Calculated properties

Q: What does DFT-r2SCAN give for a Ga atom (with a share of the trapped electrons; neighbours O at 1.92, 1.94 and 1.94 Å; nearest metal Zn at 2.48 Å; 3.1 Å from the defect) at interstitial H (charge -1; as a hydroxyl; nearest metals Ga at 2.4 Å, Ga at 2.5 Å, Zn at 2.8 Å, Ga at 2.9 Å and Ga at 3.1 Å) in amorphous-phase InGaZnO₄ (remark: a learned potential made the glass; metals trap two of the electrons, and in HSE06 such forms are almost never as stable as charge +1)?
A: The change in s-orbital occupation in the atomic sphere relative to the same atom in the defect-free structure is 0.11.